With GGA-PBEsol, we obtain for Ta₅Ni intermetallic (#10) a DOS near EF (about ±0.4 eV) of 0.993 states/eV per atom and a highest Γ-point phonon frequency of the simulation cell of 195.8 cm⁻¹. With PET-OMat-S (machine-learned potential), we obtain for the yttrium tin aluminum carbide Y₂SnAlC (#123) a lowest ω_opt(Γ) (< 0 if imaginary) of 65.98 cm⁻¹. With r2SCAN+D4, we obtain for the cadmium mercury zinc sulfide CdHg₄Zn₃S₈ (#156) a volume per atom of 23.1 Å³ per atom. With GGA-PBEsol, we obtain for ZnHOF (#160) (input geometry with Cm symmetry) an ε(0) of 7.8. Calculations on RuCuGa (P4/nmm) with r²SCAN yield a lowest ω_opt(Γ) (< 0 if imaginary) of 79.27 cm⁻¹. With HSE, we obtain for Lu₂SbTe (#160) a volume per atom of 28.3 Å³ per atom. With r²SCAN, we obtain for Cu5Sn (C2/m) a volume per atom of 13.2 Å³ per atom. With MACE-MPA-0+D3(BJ) (machine-learned potential), we obtain for LuScGe₂O₇ (#5) a volume per atom of 13.0 Å³ per atom. With PET-OMAD-S (machine-learned potential), we obtain for SrAl₂SiSn (#156) a formation energy of -0.27 eV/atom. Calculations on HfTe₂Se (#11) with BEEF-vdW yield a DOS near EF (about ±0.4 eV) of 0.256 states/eV per atom and a mixing enthalpy with respect to P21/m HfSe₃ and P21/m HfTe₃ of 2.300 meV/atom. With LDA, we obtain for the mercury zinc selenide Hg₃Zn₄Se₇ (#146) (remark: doubtful: it includes the strain energy of another functional's geometry) a formation energy of -0.45 eV/atom. With RS-DDH, we obtain for the cesium copper bismuth chloride CsCu₂BiCl₆ (#148) (under uniaxial strain of -3% in the [0001] direction, other dimensions fixed) a computed E_gap of 4.57 eV.